Calculated properties

compound & symmetry & system & method & remark & ΔE$_{sub}$ [eV] \\
\hline
ordered Hf$_{0.5}$Ti$_{0.5}$Cl$_{4}$ & P2, monoclinic & vanadium atom occupying a Ti lattice site, substitution level 1/4 & LDA & doubtful: it includes the strain energy of another functional's geometry & 2.46 \\
ScTaC2 & R-3m & O substituting for C, 1 in 14 & MACE-MPA-0 (machine-learned potential) & - & -3.76 \\
zinc metagermanate ilmenite & - & B atom occupying a Zn lattice site, substitution level 1/8 & PET-OMat-S+D3(BJ) (machine-learned potential) & - & 0.14 \\
ordered SnS$_{1.5}$Se$_{0.5}$ & R$\bar{3}$m, rhombohedral & Br atom occupying a Se lattice site, substitution level 1/4 & PBEsol+D3(BJ) & doubtful: it includes the strain energy of another functional's geometry & -0.81 \\
Nb1 O4 Ti1 & Pmma, orthorhombic & Ru atom occupying a Ti lattice site, substitution level 1/4 & r2SCAN & - & 5.43 \\
ZnSiN2 & R3m & Ga substituting for Si, 1 in 7 & PBEsol & - & 1.03 \\
ordered Pt$_{2}$Ge$_{0.5}$Si$_{0.5}$ & C2/m, monoclinic & In atom occupying a Si lattice site, substitution level 1/4 & SCAN & doubtful: it includes the strain energy of another functional's geometry & 1.97 \\
BeTa3Ga & C2/m & Sn substituting for Ga, 1 in 6 & PBEsol & doubtful & 1.22 \\
C2 Nb1 Si1 & R3m, rhombohedral & Al atom occupying a Si lattice site, substitution level 1/7 & PBEsol & - & -0.14 \\
InCrO2Cl2 & Pmm2 & Zn substituting for Cr, 1 in 4 & LDA & doubtful: it includes the strain energy of another functional's geometry & 0.91 \\
orthorhombic dicalcium stannide & - & Ag atom occupying a Ca lattice site (4-fold site), substitution level 1/16 & SCAN & doubtful: it includes the strain energy of another functional's geometry & 0.88 \\
carborundum (SiC) & Pmm2, orthorhombic & Ga atom occupying a C lattice site (next to 4 C), biaxial ε$_{∥}$ = +2.4% on (010), doping level 1/16 & SevenNet-0 (machine-learned potential) & - & -3.51 \\